HfO₂ (Pca2₁) doped with Ce at 25% of the cation sublattice, σ = 0, Hf₂₄Ce₈O₆₄ SQS (one configuration), homogeneous P reversal through P4_2/nmc | r2SCAN+rVV10 (remark: this method missed its lab check; the tetragonal structure is distorted; real films switch at far lower fields) | intrinsic switching field from the maximum slope of the energy path, forward: 8.3 MV/cm | intrinsic coercive field from max. dE/dP along the path, backward switching: 6.9 MV/cm
hexagonal wurtzite GaN having Zn on 18.8% of its cation sites and compensating vacancies on 6.25% of its N sites, zero stress, single Ga₃₉Zn₉N₄₅ SQS, homogeneous polarization switching via the nonpolar h-BN-like phase | r2SCAN+rVV10 (remark: this method missed its lab check; real films switch at far lower fields) | intrinsic switching field from the maximum slope of the energy path, forward: 39.8 MV/cm | intrinsic coercive field from max. dE/dP along the path, backward switching: 38.6 MV/cm
polar o-Hf₀.₅Zr₀.₅O₂ with 3.12% of the cations replaced by Mg and 1.56% of the O sites left vacant as compensation, (111) layer under equibiaxial strain of +2%, one Zr₁₆Hf₁₅MgO₆₃ special quasi-random cell, domain-wall-free switching through Pbcm with oxygen displaced across the cation layers | r2SCAN (remark: the same calculation in r2SCAN+rVV10 missed its lab check; real films switch at far lower fields) | intrinsic switching field from the maximum slope of the energy path, forward: 17.5 MV/cm | intrinsic coercive field from max. dE/dP along the path, backward switching: 16.6 MV/cm
polar orthorhombic ZrO₂ (space group Pca2₁), (001) film, -3% biaxial strain, homogeneous switching via the tetragonal phase | r2SCAN (remark: the same calculation in r2SCAN+rVV10 missed its lab check; real films switch at far lower fields) | intrinsic switching field from the maximum slope of the energy path, forward: 12.4 MV/cm | intrinsic coercive field from max. dE/dP along the path, backward switching: 12.4 MV/cm